DFT results

At the HSE06 on r²SCAN+rVV10 geometries level, HfO$_{2}$, tetragonal, S.G. P42/nmc, 12.5% of cation sites occupied by Ti (ε$_{xx}$ = ε$_{yy}$ = +2% referred to the polar phase's (001) plane, this phase's own lowest-energy orientation, one SQS realization, Hf$_{28}$Ti$_{4}$O$_{64}$) (remark: the same calculation in r2SCAN+rVV10 missed its lab check; the tetragonal cell is distorted, and is tetragonal only on average) shows a ΔE vs. polar Pca21 film of 5.6 meV per formula unit.

According to r²SCAN+rVV10, polar orthorhombic (Pca21) HfO$_{2}$ with Ba on 6.25% of the cation sites and compensating vacancies on 3.12% of the O sites (ε$_{xx}$ = ε$_{yy}$ = -2% referred to the polar phase's (001) plane, this phase's own lowest-energy orientation, one SQS realization, Hf$_{30}$Ba$_{2}$O$_{62}$) (remark: not checked against measurements) has a ΔE vs. polar Pca21 film of -22.5 meV per formula unit.

At the HSE06 on r²SCAN+rVV10 geometries level, tetragonal (P42/nmc) HfO2 with uncompensated vacancies on 3.12% of the O sites (clamped to the polar phase's (001) plane at -2% biaxial strain, in its own lowest orientation, Hf32O62 cell) (remark: the same calculation in r2SCAN+rVV10 missed its lab check) shows a ΔE vs. polar Pca21 film of 53.4 meV per formula unit.

According to r²SCAN+rVV10, Sr-doped, O-deficient tetragonal Hf$_{0.5}$Zr$_{0.5}$O$_{2}$ (P42/nmc) with Sr on 3.12% of cation sites and compensating vacancies on 1.56% of O sites (ε$_{xx}$ = ε$_{yy}$ = -3% referred to the polar phase's (001) plane, this phase's own lowest-energy orientation, one SQS realization, Zr$_{16}$Hf$_{15}$SrO$_{63}$) (remark: this method missed its lab check) has a ΔE vs. polar Pca21 film of 13.0 meV per formula unit.

At the LDA level, cerium-doped ZrO$_{2}$, monoclinic P21/c polymorph, 6.25% cation-site doping (ε$_{xx}$ = ε$_{yy}$ = +2% referred to the polar phase's (001) plane, this phase's own lowest-energy orientation, one SQS realization, Zr$_{30}$Ce$_{2}$O$_{64}$) (remark: not checked against measurements) shows a ΔE vs. polar Pca21 film of -57.8 meV per formula unit.

At the HSE06 on r²SCAN+rVV10 geometries level, polar orthorhombic (Pca21) HfO$_{2}$ with Al on 12.5% of the cation sites and compensating vacancies on 3.12% of the O sites (ε$_{xx}$ = ε$_{yy}$ = 0% referred to the polar phase's (111) plane, this phase's own lowest-energy orientation, one SQS realization, Hf$_{28}$Al$_{4}$O$_{62}$) (remark: not checked against measurements; a more distorted form of the stress-free polar phase is lower) shows a ΔE vs. polar Pca21 film of 0.0 meV per formula unit.

According to r²SCAN+rVV10, antipolar orthorhombic (Pbca) HfO2 with Sc on 6.25% of the cation sites and compensating vacancies on 1.56% of the O sites (clamped to the polar phase's (001) plane at 0% biaxial strain, in its own lowest orientation, one quasi-random Hf30Sc2O63 cell) (remark: not checked against measurements) has a ΔE vs. polar Pca21 film of -14.2 meV per formula unit.

According to r²SCAN, polar orthorhombic (Pca21) ZrO2 with Ba on 6.25% of the cation sites and compensating vacancies on 3.12% of the O sites (clamped to the polar phase's (001) plane at +2% biaxial strain, in its own lowest orientation, one quasi-random Zr30Ba2O62 cell) (remark: not checked against measurements) has a ΔE vs. polar Pca21 film of -16.9 meV per formula unit.

At the r²SCAN level, La-doped antipolar orthorhombic Pbca HfO$_{2}$ with 6.25% La on the cation sites and 1.56% charge-compensating O vacancies on the O sites (ε$_{xx}$ = ε$_{yy}$ = 0% referred to the polar phase's (001) plane, this phase's own lowest-energy orientation, one SQS realization, Hf$_{30}$La$_{2}$O$_{63}$) (remark: not checked against measurements) shows a ΔE vs. polar Pca21 film of -6.2 meV per formula unit.

According to r²SCAN, Y-doped, O-deficient tetragonal HfO$_{2}$ (P42/nmc) with Y on 12.5% of cation sites and compensating vacancies on 3.12% of O sites (ε$_{xx}$ = ε$_{yy}$ = -2% referred to the polar phase's (001) plane, this phase's own lowest-energy orientation, one SQS realization, Hf$_{28}$Y$_{4}$O$_{62}$) (remark: the same calculation in r2SCAN+rVV10 missed its lab check; the tetragonal cell is distorted, and is tetragonal only on average) has a ΔE vs. polar Pca21 film of -7.2 meV per formula unit.

According to LDA, polar orthorhombic (Pca21) HfO$_{2}$ with Sn on 6.25% of the cation sites (ε$_{xx}$ = ε$_{yy}$ = 0% referred to the polar phase's (001) plane, this phase's own lowest-energy orientation, one SQS realization, Hf$_{30}$Sn$_{2}$O$_{64}$) (remark: not checked against measurements) has a ΔE vs. polar Pca21 film of 0.0 meV per formula unit.

According to r²SCAN, antipolar orthorhombic (Pbca) HfO2 with Mg on 6.25% of the cation sites and compensating vacancies on 3.12% of the O sites (clamped to the polar phase's (111) plane at -2% biaxial strain, in its own lowest orientation, one quasi-random Hf30Mg2O62 cell) (remark: not checked against measurements) has a ΔE vs. polar Pca21 film of -24.2 meV per formula unit.